Computed values

| Crystal | System | Method | Remark | Result |
|---|---|---|---|---|
| gas-phase dissociative ionization e⁻ + APTES → CH3CH2OSi(CH2CH2)(OCH2CH3)2 + CH2NH2⁺ + 2 e⁻ | parent molecule: (3-aminopropyl)triethoxysilane | PBE0-D3(BJ)//ωB97X-D3(BJ) | not checked against measurements | thermochemical threshold energy at 0 K 9.62 eV |
| H_i near the SiO2/Si0.75Ge0.25(001) interface, Si0.75Ge0.25 strained to Si | in the Si0.75Ge0.25, 6.8 Å from interface 2, relaxed at charge +1 with bonds to 1 Ge + 1 Si and at charge -1 with bonds to 1 Si | HSE06 | one site in one model; shallow levels aren't counted; its depth differs with its charge | stable charge with the Fermi level at the VBM of Si0.75Ge0.25 1 e; stable charge with the Fermi level at the CBM of Si0.75Ge0.25 -1 e |
| Mo native oxide, modeled as a-MoO3 with 4.1 OH/nm² | reaction Ru(EtCp)(NC4H4) → C11H12NRu* + H* (by C-H scission; Ru(EtCp)(NC4H4) = (ethylcyclopentadienyl)(pyrrolyl)ruthenium), 10 Pa gas pressure, 1.46 nm² cell | transition-state theory on optB88-vdW//r2SCAN+rVV10 | r2SCAN+rVV10 missed its lab check on sticking probabilities; an upper limit; from a constrained structure, not a true saddle; its electronic state is in doubt; one patch of a glass that a learned potential made; with estimated vibrations | log10 of the net rate per site in s⁻¹, ignoring competing reactions (150 °C) -18.3; log10 of the net rate per site in s⁻¹, ignoring competing reactions (250 °C) -12.8; log10 of the net rate per site in s⁻¹, ignoring competing reactions (350 °C) -10.8; log10 of the net rate per site in s⁻¹, ignoring competing reactions (450 °C) -9.6 |
| corundum (aluminium oxide) | complex of the H interstitial and a substitutional N impurity at the O site, charge -1, spin 1/2, about C1 symmetry, nucleus: H with 2 Al at 1.93 to 1.96 Å and 6 O at 2.02 to 2.04 Å, part of the defect and with the most spin | HSE06 | this charge is never the stable one | principal ¹H hyperfine value (smallest in size) 1409 MHz; principal ¹H hyperfine value (middle in size) 1410 MHz; principal ¹H hyperfine value (largest in size) 1434 MHz |
| asymmetric 35.4° grain boundary (1 -4 1)/(-11 -4 5) (Σ27) in bcc Nb | - | RPBE | not checked against measurements; may depend on the cell's size | grain boundary energy 1.08 J/m² |
| a-SiCN:H (21 at.% H, Si46N32C26H28) | one N2 molecule, site of lowest insertion energy in one supercell, nearest atom of the unperturbed glass 1.79 Å from its center, tightest contact N–H 2.41 Å, thermal motion neglected | r2SCAN+rVV10 | the glass is a bond-switching model; bonds of the glass change; for the intact gas, which may also react with the glass; counted from a lower form of the glass | Bader charge of the molecule -0.04 e; bond length in the molecule 1.114 Å; largest displacement of an atom of the glass 3.20 Å; strain energy of the glass 0.01 eV |
| fcc Cu(111)/NaCl-type HfN(001) (4 atomic layers)/fcc Cu(111) stack | bottom to top, 15:8:15 surface-cell matching, strain up to 1.8%, close-packed rows parallel, leads aligned | PBEsol + Landauer transport | the same calculation in r2SCAN missed its lab check on sharp joins of pure metals; an idealized interface | specific resistance 2.85 fΩ m²; mean electron reflection probability 76.1 %; Landauer conductance per area 0.2669 ×10¹⁵ S/m² |
| SiCl4 adsorbed on β-Si3N4(0001) with 6.0 Si-H and 6.0 NH per nm² | coverage 0.67 per nm², intact | ωB97M-V//r2SCAN+rVV10 | not checked against measurements | adsorption energy (negative if bound) -0.45 eV |
| o-Hf0.5Zr0.5O2(100) on a-Al2O3 | Hf atom (bonded to 7 O at 2.04 to 2.29 Å; 6.4 Å into the orthorhombic Hf0.5Zr0.5O2 from the interface) in a stack | HSE06 ΔSCF | atoms' shifts narrowly missed their lab check; one small model of the interface; the alloy is an ordered stand-in; the frozen core made Hf's shifts 21% too large in test molecules | core-level Hf 4f binding-energy shift (relative to the mean line inside the orthorhombic Hf0.5Zr0.5O2) 0.01 eV |
| Cu(111) (clean surface) | C atom (in C6H6N; bonded to H and 2 C, and to Cu of the surface) of the adsorbed product of the step aniline → NHPh* + H* (aniline dissociates at a bond to H), areal coverage of 1.14 per square nanometer | r2SCAN+rVV10 | the product may have lower forms | bond length C-H 1.09 Å; shortest bond length C-C 1.40 Å; longest bond length C-C 1.41 Å; bond length C-Cu (to the surface) 2.39 Å; height above the adsorbate-free surface's top heavy atom 2.3 Å |
| H elimination from cyclo[CCH2CH2CHCHCH2CH2CH]* to give cyclo[CCH2CHCHCHCH2CH2CH]* + H* on the Si-terminated (011) face of IrSi (b < a < c) | - | harmonic transition-state theory on r2SCAN+rVV10//rev-vdW-DF2 | the same calculation in rev-vdW-DF2 missed its lab check on barriers | log10 of the forward rate constant in s⁻¹ (200 °C) 9.1; log10 of the forward rate constant in s⁻¹ (300 °C) 10.0; log10 of the forward rate constant in s⁻¹ (400 °C) 10.6; log10 of the backward rate constant in s⁻¹ (300 °C, per site at unit coverages) 9.0 |
| bimolecular gas-phase exchange GeH4 + Al(CH3)3 → GeH3CH3 + AlH(CH3)2 | - | ωB97X-D3(BJ) | - | Ge-C distance (new bond in the first product) 1.95 Å; Ge-C Mayer bond order (new bond in the first product) 1.06; Hirshfeld charge on the Ge in the first product 0.28 e; Al-H distance (new bond in the second product) 1.59 Å; Al-H Mayer bond order (new bond in the second product) 0.94; Hirshfeld charge on the Al in the second product 0.55 e |
| the reaction AlCl2I* → AlCl2* + I* on Al-terminated Al3Ta(110) | - | rev-vdW-DF2 | this method puts whole depositions too far uphill | reaction energy (each species adsorbed separately) 0.35 eV |
| the reactant complex of the gas-phase ligand exchange Si(CH3)3(N(CH3)2) + BH3 → SiH(CH3)2(N(CH3)2) + BH2CH3 | singlet | ωB97X-D3(BJ) | - | B-C distance (bond that the reaction forms) 3.25 Å; B-C Mayer bond order (bond that the reaction forms) 0.00 |
| Mo(NH)F2* → Mo(HF)NF* on the Mo/N-terminated β-Mo2N(001) surface | - | harmonic transition-state theory on RPBE//rev-vdW-DF2 | no saddle, and the path may rise further | log10 of the forward rate constant in s⁻¹ (200 °C) -5.2; log10 of the forward rate constant in s⁻¹ (300 °C) -1.8; log10 of the forward rate constant in s⁻¹ (400 °C) 0.6 |
| fluorine-on-oxygen substitutional defect in InGaZnO4 (amorphous, 270 K/ps cooling) | O site coordinated by two Ga (1.88, 2.22 Å) and two In (2.18, 2.30 Å) in the pristine host, Fermi level at CBM, relative to ½F2 and ½O2 | r²SCAN | a learned potential made the glass; not checked against measurements; one site in one model; may include the glass's own relaxation; in a larger cell the conduction band may take its electrons; includes a lasting rearrangement of the glass | formation energy (charge -1) 0.26 eV |